Computed values

## Au3Cd2 in C2/m, (001) surface, 14.2 Å film
DFT (PBE) results
electronic density of states near the Fermi level (within about 0.2 eV): 0.259 states/eV per atom

## NbNiAl2 in I-4m2
DFT (PBEsol) results
K0: 152 GPa

## (010)-oriented TaW surface in Imma, film 4.6 angstroms in thickness
EAM (force field) results
specific surface energy: 2.23 J/m2

## Li16Nb2P8O in R-3
MACE-MPA-0 (machine-learned potential) results
second-order elastic constant C44: 29.54 GPa
largest normal-mode wavenumber at the simulation cell's Brillouin-zone center: 425.1 cm-1
νH: 0.253
polycrystalline longitudinal sound velocity: 6.459 km s⁻¹
shear sound speed (polycrystalline): 3.713 km s⁻¹
Debye temperature ΘD from the average sound velocity: 486.8 K

## (100)-oriented PbSnS2 surface in C2/m, film 8.2 angstroms in thickness
PET-OMat-S (machine-learned potential) results
specific surface energy: 0.17 J/m2

## (100)-oriented Sc5InN6 surface in C2/m, film 14.3 angstroms in thickness
DFT (PBEsol) results
nearest-neighbor distance averaged over all atoms: 2.159 Å
film thickness measured between the outermost atomic centers: 12.77 Å
shortest interatomic distance: 2.100 Å

## (0001)-oriented ordered Sn0.5Ge0.5 surface in R-3m, H-capped slab of thickness 7.1 Å
PBE+D3 results
remark: doubtful: it includes the strain energy of another functional's geometry
surface formation energy with respect to the bulk and H2 molecules: 0.519 J/m2

## TaSe2 in P6_3/mmc
PBE+D3(BJ) results
electronic density of states near the Fermi level (within about 0.2 eV): 0.816 states/eV per atom

## (110)-oriented SnS2 surface in I-42d, film 8.7 angstroms in thickness
HSE06@PBE results
calculated band-gap energy: 2.62 eV
measured: bulk SnS2 (CdI2 type, berndtite, P-3m1): band gap 2.2 eV

## (010)-oriented MgCdZn2O4 surface in Amm2, film 8.0 angstroms in thickness
PBE+D4 results
remark: doubtful: it includes the strain energy of another functional's geometry
specific surface energy: 2.17 J/m2

## (11-20)-oriented InGaZnO4 surface in R3m, film 4.9 angstroms in thickness
DFT (PBEsol) results
ionisation energy: 5.76 eV

## ordered MoS0.5Te1.5 in P3m1, neutral vacant Te site (site 2 of 3), 24-atom supercell, referenced to the pure elements
rVV10 results
formation energy E_f: 2.30 eV